DFT results

Crystal; Symmetry; Case; Theory; Result
orthorhombic In4AsSb3; I222; -; MS-B86bl; D(E) averaged from about 0.2 eV below to about 0.2 eV above EF 0.403 states/eV per atom
monoclinic Ca3Lu3As2PS3; Cm; -; DFT-r2SCAN; directionally averaged hole effective mass (harmonic mean) 0.370 mₑ
zinc-blende HgSe; -; sheared by +3.6% between the [110] and [001] axes; DFT (LDA); "E_strain 2.559 meV atom⁻¹; tangential stress 0.816 GPa"
NiAs-type NbS; -; -; HSE12; theoretical band-gap energy 0.00 eV